Calculated properties

| Formula | Theory | Poisson's ratio from the Hill-averaged bulk and shear moduli | Polycrystalline longitudinal sound velocity [km s⁻¹] | v_t (polycrystal) [km s⁻¹] | Debye temperature derived from elastic moduli [K] |
|---|---|---|---|---|---|
| rock salt CaTe | PET-OMAD-S (machine-learned potential) | 0.246 | 4.128 | 2.395 | 251.5 |